Hf-Pd-Ag compound Hf<sub>2</sub>PdAg<sub>3</sub> (P4mm)
functional: HISS
density of states within about 0.4 eV of the Fermi level: 0.280 states/eV per atom

ordered Mg<sub>0.5</sub>Zn<sub>0.5</sub>S<sub>0.625</sub>Se<sub>0.375</sub> (P3m1), Cu<sub>Zn</sub> defect (site 4 of 4), 1/12 substitution
functional: PET-OMat-S+D3(BJ) (machine-learned potential)
substitution energy: 1.5 eV

HfZr<sub>2</sub>NbS<sub>8</sub> (hafnium zirconium niobium sulfide) (C2/m), atomically thin sheet, layer count 1
functional: DFT-r2SCAN
calculated band gap: 0.0 eV

NbB2 (P-3m1), W substituting for Nb, 1 in 18
functional: DFT-r2SCAN
substitution energy: 2.1 eV